First-principles data

* TiCoSi4 (R-3m, No. 166): HSE density of states within about 0.4 eV of the Fermi level 0.235 states/eV per atom
* Nb8V (I4/mmm): r²SCAN density of states within about 0.4 eV of the Fermi level 1.384 states/eV per atom
* Ti4N3 (I4/mmm): MS-B86bl density of states within about 0.4 eV of the Fermi level 0.518 states/eV per atom
* ordered BaMg2In1.5Ga0.5 (C222, No. 21), point defect Ag_In (5-fold site), 1 in 9: GGA-PBEsol density of states within about 0.4 eV of the Fermi level 0.602 states/eV per atom
* Nb3N2 (R-3c, No. 167), neutral point defect H_i, 40-atom cell: OFR2 density of states within about 0.4 eV of the Fermi level 0.465 states/eV per atom
* Ir2Zn2B (P4/mbm), neutral Ir vacancy, 40-atom cell: HISS density of states within about 0.4 eV of the Fermi level 0.233 states/eV per atom
* CsAgF3 (I4/mcm): LDA density of states within about 0.4 eV of the Fermi level 0.253 states/eV per atom
* TiNb2Ru3 (P4/mmm, No. 123), point defect Mn_Ti, 1 in 4: r²SCAN density of states within about 0.4 eV of the Fermi level 0.841 states/eV per atom, spin polarisation near the Fermi level 15.82 %, net spin moment of the cell 6.2 μB, largest spin moment on one atom 4.062 μB
* ordered LaAs0.5Sb0.5 (P6_3/mmc, No. 194), neutral point defect V_La, 32-atom cell: r2SCAN+D3(BJ)-ATM density of states within about 0.4 eV of the Fermi level 0.489 states/eV per atom
* Sb8Se3 (C2/m, No. 12), point defect Te_Se (3-fold site), 1 in 9: r2SCAN+D3(BJ) density of states within about 0.4 eV of the Fermi level 0.146 states/eV per atom
* Cu2ZnAl2 (P2/c, No. 13), point defect Ga_Zn, 1 in 6: HSE density of states within about 0.4 eV of the Fermi level 0.185 states/eV per atom
* WCrFeAl (F-43m, No. 216), point defect Ga_Al, 1 in 8: r2SCAN+rVV10 (remark: doubtful: the cells may be in different spin or electronic states, so their differences needn't come from the stated change) density of states within about 0.4 eV of the Fermi level 0.686 states/eV per atom, spin polarisation near the Fermi level -71.12 %, largest spin moment on one atom 1.417 μB
* HfZr2Ti3N6 (P2/m, No. 10): vdW-DF2 density of states within about 0.4 eV of the Fermi level 0.452 states/eV per atom
* Sc6SiGe2Br6 (C2/m, No. 12): rev-vdW-DF2 density of states within about 0.4 eV of the Fermi level 0.231 states/eV per atom, energy of mixing from Sc2GeBr2 and Sc2SiBr2 in the R-3m structure 0.346 meV/atom
* TiTaNi2Si4 (Pmm2): HSE density of states within about 0.4 eV of the Fermi level 0.453 states/eV per atom, highest zone-centre vibration of the computed cell 403.4 cm⁻¹
* Nb13Au3 (Pmmm, No. 47): optPBE-vdW density of states within about 0.4 eV of the Fermi level 1.099 states/eV per atom
* orthorhombic yttrium manganese aluminum sulfide (YMnAlS$_{4}$) (Imma, #74), neutral yttrium-on-manganese antisite, 28-atom simulation cell: GGA-PBEsol (remark: not the ground state) density of states within about 0.4 eV of the Fermi level 0.129 states/eV per atom, spin polarisation near the Fermi level -38.59 %, net spin moment of the cell 14.18 μB, largest spin moment on one atom 4.228 μB
* La2Pd4BiSb3 (P-4m2), neutral Sb interstitial, 30-atom cell: r²SCAN density of states within about 0.4 eV of the Fermi level 0.414 states/eV per atom
* 2Ha-TaSe2, point defect Ga_Ta, 1 in 8: r2SCAN+D3(BJ) (remark: doubtful: the cells may differ in a second way, such as a distortion that only some of them made, so their differences needn't come from the stated change) density of states within about 0.4 eV of the Fermi level 0.501 states/eV per atom
* ScGeSe (P4/nmm), Y substituting for Sc, 25% Y: v2-sregTM density of states within about 0.4 eV of the Fermi level 0.393 states/eV per atom
* SrInB2O6 (R-3), Si substituting for B, 1 in 8: v2-sregTM density of states within about 0.4 eV of the Fermi level 0.441 states/eV per atom
* Sr3LaPt8 (Cm), neutral La-on-Sr antisite (next to 1 La, 12 Pt and 3 Sr), 36-atom cell: HISS density of states within about 0.4 eV of the Fermi level 0.508 states/eV per atom
* WNi7 (P-6m2): r2SCAN+rVV10 density of states within about 0.4 eV of the Fermi level 1.206 states/eV per atom
* ordered Sn0.3Ge0.7 (Imm2, No. 44): SOGGA density of states within about 0.4 eV of the Fermi level 0.106 states/eV per atom